Computed values

tetragonal scheelite bismuth vanadate [I41/a], (001) facet, 11.6 Å film by r2SCAN meta-GGA => electron affinity (EA) 5.1 eV